Computed values

Y3Al2BN6 (P3m1) by PW91 => calculated E_g 1.7 eV
GaInPSb (Pmm2), -1.2% biaxial strain in the (100) plane by SevenNet-l3i5+D3(BJ) (machine-learned potential) => strain energy per atom 2.257 meV per atom, mean in-plane stress σ_∥ (positive = tensile) -1.129 GPa